Within r2SCAN+rVV10, GaN(0001), with three F for every four top Ga atoms, after replacing 1.0 N per nm² by 3 F each (1.05 nm² cell) (remark: a rebuilt layer, which a real surface needn't reach; from a provisional projection; the polar slab has an unscreened field) is found to have a mean ICOHP before surface modification of the Ga–F and Ga–N backbonds that stay unbroken (surface Ga that binds 1 of the added F atoms) of -5.45 eV and a mean ICOHP of the retained back-bonds between surface Ga bound to 1 newly introduced F and its F and N neighbours, following modification of -5.04 eV.